Calculated properties

4H-SiC, scandium dopant on a silicon site neighboring silicon on the carbon site (ScSi–SiC), 4H polytype, charge 0, spin 1/2, on the quasi-cubic site of C and the quasi-cubic site of Si, about C3v symmetry, nucleus: C with 4 Si at 1.86 to 1.89 Å, 3.18 Å from the atom with the most spin, mean of 6 alike
functional: HSE
smallest-magnitude principal value of the ¹³C hyperfine tensor: -1.00 MHz
A(¹³C) principal value (second largest in magnitude): -1.29 MHz
¹³C hyperfine tensor eigenvalue with the largest absolute value: -1.72 MHz
core-polarization contribution to the ¹³C isotropic hyperfine coupling constant: 0.04 MHz

C in Fd-3m, Mg on C's site next to Sn on C's site, charge +1, spin 1/2, about Cs symmetry, nucleus: C with 4 C at 1.52 to 1.55 Å, 4.76 Å from the atom with the most spin, mean of 2 alike
functional: HSE
smallest-magnitude principal value of the ¹³C hyperfine tensor: 4.37 MHz
A(¹³C) principal value (second largest in magnitude): 4.50 MHz
¹³C hyperfine tensor eigenvalue with the largest absolute value: 9.90 MHz
core-polarization contribution to the ¹³C isotropic hyperfine coupling constant: -1.83 MHz